Computed values

Q: What does optB86b-vdW give for MgAu5P [P4/mmm]?
A: The computed electronic band gap is 0.0 eV.

Task: estimate the r²SCAN+D3(BJ) result for monoclinic Ti$_2$SnPtS$_8$ [P2/m, #10] (+1% biaxial strain in (001), no Poisson relaxation).
Answer: E(ε) − E(0) 1.934 meV atom⁻¹ and mean in-plane stress σ$_∥$ (positive = tensile) 1.688 GPa

Task: estimate the DFT (r2SCAN) result for orthorhombic UWB$_4$ [Cmmm, #65] (+3% (001) biaxial strain).
Answer: density of states within about 0.4 eV of the Fermi energy 0.489 states/eV per atom and spin polarization ratio near the Fermi energy 29.98 %

Task: estimate the hybrid DFT (HSE06) result for orthorhombic TiNbRh$_2$Cu [Ama2, #40].
Answer: E$_f$ -0.5 eV/atom